{"formula": "uncharged aqueous species [Cu(NO3)(OH)(H2O)3]", "case": "square pyramidal, doublet, ligand bound by 1 O; ligand, in any protonation state: nitrate", "xc": "B3LYP-D4/C-PCM with 12 explicit outer waters", "number of hydrogen bonds donated to the outer waters": 6, "number of hydrogen bonds accepted from the outer waters": 4}